TiCu2 in Cmcm, (010) surface, 11.3 Å film | HSE | electronic density of states near the Fermi level (within about 0.4 eV) 0.404 states/eV per atom
ScZrSnC in P3̄m1, #164, neutral carbon vacancy (V_C) (next to 6 Zr), 32 atoms per supercell | SOGGA | electronic density of states near the Fermi level (within about 0.4 eV) 0.468 states/eV per atom
MgSc₂Zr in P4/mmm, #123 | optB88-vdW | electronic density of states near the Fermi level (within about 0.4 eV) 1.143 states/eV per atom
auricupride (AuCu₃) | r²SCAN | electronic density of states near the Fermi level (within about 0.4 eV) 0.271 states/eV per atom
Hf₄Zr₂C₃O₂ in C2, #5 | r2SCAN+rVV10 | electronic density of states near the Fermi level (within about 0.4 eV) 0.271 states/eV per atom
Mn₄AlGe in Pmc2₁, #26, neutral manganese antisite on the aluminum site (Mn_Al), 24 atoms per supercell | r²SCAN | electronic density of states near the Fermi level (within about 0.4 eV) 0.655 states/eV per atom | spin polarization near E_F -39.27 % | total magnetic moment per cell 55.74 Bohr magnetons | maximum spin magnetic moment on a single atom 3.635 Bohr magnetons
IrCu₈ in I4/mmm, #139, neutral iridium antisite on the copper site (Ir_Cu) (next to 11 Cu and 1 Ir), 27 atoms per supercell | GGA-PBEsol | electronic density of states near the Fermi level (within about 0.4 eV) 0.569 states/eV per atom
Sc₁₀Sb₃As₃ in P6̄2m, #189 | LDA | electronic density of states near the Fermi level (within about 0.4 eV) 0.831 states/eV per atom
Ti₅Ta₃N₄ in P4mm, #99, titanium-site niobium (Nb_Ti) (site 1 of 5), 1/20 substitution | BEEF-vdW | electronic density of states near the Fermi level (within about 0.4 eV) 0.726 states/eV per atom
SnGe₄ in I4₁/a, #88, tin-site gallium (Ga_Sn), 1/6 substitution | r²SCAN | electronic density of states near the Fermi level (within about 0.4 eV) 0.140 states/eV per atom
FeZn₂Al₆ in P6̄2m, #189, neutral zinc antisite on the aluminum site (Zn_Al) (13-fold site), 27 atoms per supercell | GGA-PBEsol | electronic density of states near the Fermi level (within about 0.4 eV) 0.446 states/eV per atom
Ta₂S₃ in P6₃22, #182, tantalum-site niobium (Nb_Ta) (site 1 of 3), 1/24 substitution | GGA-PBEsol | electronic density of states near the Fermi level (within about 0.4 eV) 0.439 states/eV per atom
L12 CrPt₃, platinum-site cobalt (Co_Pt), 1/24 substitution | HSE (remark: doubtful: the cells may be in different spin or electronic states, so their differences needn't come from the stated change) | electronic density of states near the Fermi level (within about 0.4 eV) 0.545 states/eV per atom | spin polarization near E_F 20.23 % | total magnetic moment per cell 29.71 Bohr magnetons
HfFe4Al8 in I4/mmm | GGA-PBEsol | electronic density of states near the Fermi level (within about 0.4 eV) 0.538 states/eV per atom | spin polarization near E_F -16.34 % | maximum spin magnetic moment on a single atom 1.257 Bohr magnetons
TiNb₂Ru₆Al₃ in I4/mmm, #139 | LDA (VWN) | electronic density of states near the Fermi level (within about 0.4 eV) 0.498 states/eV per atom
WC-type niobium(III) nitride, niobium-site cadmium (Cd_Nb), 1/18 substitution | GGA-PBEsol | electronic density of states near the Fermi level (within about 0.4 eV) 0.226 states/eV per atom